m-HfO2, indium–carbon defect pair (In_Hf–C_O), charge state 0, 3-fold coordinated O site, C1 symmetry
functional: DFT (r2SCAN)
C-O bond distance at the defect site: 1.458 angstrom
net integrated spin magnetization: 1 μB

α-cristobalite SiO2(101) surface with a single-silanol density of 4.9 nm⁻², reaction O-Hf(OMe)3* + H2O → O-Hf(OH)(OMe)2* + MeOH (co-reactant's ligand exchange; following O-H* + Hf(OMe)4 → O-Hf(OMe)3* + MeOH; the grafted Hf is bonded to one O and one OH of the surface), 1.63 nm² supercell
functional: r2SCAN+rVV10
remark: this method missed its lab check on barriers
activation energy from the adsorbed state: 0.34 eV
apparent activation energy (TS relative to the separated reactants): -0.59 eV
reverse reaction barrier relative to the adsorbed product state: 0.20 eV
E_a,overall incl. desorption (largest energy increase from any state to a later one): 0.96 eV

the gas-phase ion-pair formation e⁻ + Pt(CO)3 → Pt(CO)2⁻ + CO⁺ + e⁻
functional: B2GP-PLYP-D3(BJ)//ωB97X-D3(BJ)
remark: not checked against measurements
thermodynamic energy threshold E_thr at 0 K: 14.13 eV

the reaction Ir(MeCp)(cod)* + H* → Ir(cod)* + MeCpH* on Ir(211), MeCpH: 1-methylcyclopentadiene, cod: 1,5-cyclooctadiene
functional: r2SCAN+rVV10//rev-vdW-DF2
remark: the same calculation in rev-vdW-DF2 missed its lab check; a much lower path may exist
activation barrier with respect to the separately adsorbed reactants: 1.59 eV

dissociative electron capture by gaseous SnF2Br2 to give SnF2Br⁻ and atomic bromine
functional: B2GP-PLYP-D3(BJ)//ωB97X-D3(BJ)
remark: not checked against measurements
thermodynamic energy threshold E_thr at 0 K: -1.12 eV

SiH2Cl2 adsorbed on fluorinated bixbyite In2O3(111), with 3.4 bridging F per nm², coverage 0.56 per nm², intact
functional: RPBE-D3//r2SCAN+rVV10
remark: not checked against measurements; partly dissociated, with a bond stretched by over 18%; at best metastable, as a reacted form is lower in r2SCAN+rVV10; a bond of the surface opens
E_ads (negative for stable adsorption): -0.87 eV

O⁻ + WF4(AsH3)⁺ ion-pair channel of gas-phase WOF4(AsH3) under electron impact
functional: ωB97M-V//ωB97X-D3(BJ)
remark: not checked against measurements
thermodynamic energy threshold E_thr at 0 K: 13.23 eV

van der Waals bilayer of MoSSe in AbA BcB registry with the Se sides of its two Se-Mo-S layers facing each other, site order: bottom to top, uppercase = anion
functional: optB86b-vdW
remark: not checked against measurements
dipole potential step (upper vacuum relative to lower vacuum): -37.9 mV
wavenumber of the rigid-layer shear mode: 18.4 cm^-1
wavenumber of the rigid-layer breathing mode: 31.4 cm^-1
VB1–VB2 splitting at K: 45 meV
V_top − V_bottom (mean electrostatic potential at each layer's atoms): -35.1 mV

the Sc-rich antiphase boundary on (1 0 1) with displacement vector 1/2[1 -1 0] in L12 Al3Sc
functional: LAK + Landauer transport
remark: the same calculation in r2SCAN missed its lab check on pure metals' clean boundaries
AR: 1.31 fΩ m²
mean electron reflection probability: 42.9 %
ballistic Landauer conductance per unit area: 0.3261 ×10¹⁵ S/m²

amorphous In-Zn oxide (In:Zn = 1:1), O atom (bonded to 3 In and 1 Zn; 3.13 Å from the defect) (the higher in shift of 2 such) at an O vacancy (charge 0; the missing O was bonded to 2 In and 3 Zn; nearest metals Zn at 1.7 Å, In at 2.0 Å, Zn at 2.2 Å, Zn at 2.6 Å and In at 2.6 Å)
functional: DFT (r2SCAN)
remark: not checked against measurements; a learned potential made the glass; with the core hole its sign may differ
initial-state O 1s core-level binding energy shift relative to the O average in the defect-free film: 0.34 eV
O 1s binding energy shift in the initial-state approximation, relative to the same atom without the defect: -0.11 eV

O atom occupying an interstitial site at the asymmetric Σ23 (5 -14 3)/(-5 -13 6) interface between bcc Mo grains misoriented by 40.5°, site no. 1 of 86 in order of increasing energy from a machine-learning potential, 0.66 solutes per nm²
functional: DFT (r2SCAN)
smallest distance between an oxygen atom and any molybdenum atom: 2.03 angstrom
net atomic charge of the O solute from Bader analysis: -1.24 e
volume of the Voronoi polyhedron around the O solute: 11.2 Å3

AlH2Cp adsorbed on Al/Co-terminated CoAl(110)
functional: rev-vdW-DF2
minimum adsorbate–surface Al–Co distance: 2.41 angstrom
shortest adsorbate-surface Al-Al bond length: 2.57 angstrom
minimum adsorbate–surface C–Co distance: 2.06 angstrom
minimum adsorbate–surface C–Al distance: 2.25 angstrom
minimum adsorbate–surface H–Co distance: 1.54 angstrom
longest intra-adsorbate C-C bond length: 1.52 angstrom

Si2H6 adsorbed on bare anatase TiO2(101), coverage 0.86 per nm², intact
functional: r2SCAN+rVV10
remark: at best metastable, as a reacted form is lower in r2SCAN+rVV10; some Bader basins are ill defined
Bader net charge on the adsorbed molecule or its fragments: 0.06 e

HfPtSi in Pnma, r²SCAN meta-GGA geometry, axes labelled c, a, b from longest to shortest
functional: PBEsol + Boltzmann transport with a constant mean free path
remark: the same calculation in r2SCAN missed its lab check; the mean Hall coefficient's sign depends on the scattering that is assumed
ordinary low-field Hall coefficient R_H for B ∥ a at 295 K (negative for electrons): -85.7 ×10⁻¹⁰ m³/C
ordinary R_H (B ∥ b, B → 0, 295 K): 85.9 ×10⁻¹⁰ m³/C
normal Hall coefficient at 295 K in a weak magnetic field parallel to c (negative for n-type conduction): 77.1 ×10⁻¹⁰ m³/C
directionally averaged low-field Hall coefficient R_0 at T = 295 K: 25.7 ×10⁻¹⁰ m³/C

C_i in the Mo(110)/a-Al2O3/Mo(110) stack with 6.2 excess O per nm², defect density = 8.9×10¹³ cm⁻², located in the electrode's outer plane at interface 1
functional: hybrid DFT (HSE06)
remark: one site in one model
Q_Bader(C): -1.47 e

the gas-phase protolysis Ir(CH2CHCH2)(CO)3 + HI → IrI(CO)3 + CH3CHCH2
functional: ωB97X-D3(BJ)
r(Ir–I) for the bond formed in the first product: 2.62 angstrom
Mayer bond order of the new Ir-I bond in the first product: 0.75
q_Hirshfeld(Ir) in product 1: -0.04 e
r_H–C (new bond in product 2): 1.10 angstrom
Mayer bond order (MBO) of the newly formed H–C bond in the second product: 0.96

second transition state in the aqueous cleavage of the Ti-O bond of Ti(OH)3-OSi(OH)3 (a cluster model of a silicate of Ti) by H2O2 (keeping its O-O bond), 3 further explicit waters, etchant at 1 mol/L, a path on which the metal first binds the new group; at this point: Ti-O breaks
functional: ωB97M-V/SMD//B3LYP-D4
Wiberg bond order between the central Ti and the leaving O: 0.04
central Ti atomic charge (IAO): 1.50 e
leaving O atom charge (IAO): -0.92 e

dissociation of adsorbed CH3NH into adsorbed CH2NH and H on Ru(0001)
functional: r2SCAN+rVV10//rev-vdW-DF2
remark: not checked against measurements
ΔE_rxn (species adsorbed separately): -0.28 eV

perovskite SrTiO3:Ca (3 Ca_Sr per 8 f.u.), one quasi-random cell, stress-free, space group Pm
functional: r2SCAN+rVV10
remark: not checked against measurements
VBM O fraction: 0.97
Ti weight at the conduction band minimum (CBM): 0.94

a free-standing (101) film of 6 cation layers cut from tetragonal (P42/nmc) HfO2, indexed on a 3.6 × 3.6 × 5.2 Å cell, bare, doped with 2 Lu for Hf and 1 O vacancy per 45 Å² cell, dopants in the second cation layer
functional: r2SCAN on r2SCAN+rVV10 geometries
remark: not checked against measurements; the doped film is only metastable
solution energy (taking up bixbyite Lu2O3 and giving off monoclinic HfO2): -0.601 eV per Lu
Δ(E_vac,near − E_vac,far) on doping (faces near to and far from the dopants): -1.02 eV

amorphous InGaZnO4, O atom (bonded to 2 In, 1 Ga and 1 Zn at 1.85 to 2.19 Å), defect-free, quenched sample 2
functional: LAK on r2SCAN geometries
remark: such values missed their lab check; a learned potential made the glass
¹⁷O NMR quadrupolar coupling parameter C_Q: -2.18 MHz

wurtzite ZnO in P63mc, Al on Zn's site next to a vacancy of Zn, charge 0, spin 1/2, about C1 symmetry, nucleus: Zn with 4 O at 1.97 to 1.98 Å, 4.81 Å from the atom with the most spin
functional: PBEsol on HSE06 geometries
remark: the isotropic part lacks core polarization
a_iso(⁶⁷Zn): -3.14 MHz
⁶⁷Zn dipolar hyperfine coupling T (A∥ = a_iso + 2T): 0.62 MHz

polar o-phase ZrO2 (Pca2_1) doped with La on 6.25% of cation sites, with 1.56% of the O sites vacant for charge compensation and a further 1.56% vacant uncompensated, zero external stress, random alloy modelled by one Zr30La2O62 SQS
functional: DFT (LDA)
remark: not checked against measurements
computed energy gap (counting any defect levels): 0.2 eV

amorphous In-Ga-Zn oxide (In:Ga:Zn = 3:1:1), O atom (neighbours Ga at 1.87 Å (which has 4 O), In at 2.20 Å (5 O), In at 2.26 Å (3 O), In at 2.43 Å (6 O); 3.08 Å from the defect) at an O vacancy (charge 0; the missing O was bonded to 2 In and 1 Zn; nearest metals In at 1.3 Å, In at 2.2 Å, Zn at 2.8 Å, Ga at 3.2 Å and In at 3.5 Å)
functional: r2SCAN with a full core hole
remark: such values missed their lab check; a learned potential made the glass; includes a lasting rearrangement of the glass
O K-edge absorption onset shift relative to the same atom without the defect: -0.24 eV
centre-of-gravity shift of the O K-edge absorption spectrum with respect to the same atom in the defect-free cell: -0.64 eV